We ran MACE-MPA-0 (machine-learned potential) on Fe2W (space group P63/mmc) (+1.2% shear strain between [0001] and [1-100]) and found that its energy relative to the unstrained cell is 0.535 meV/atom and its shear stress is 1.169 GPa.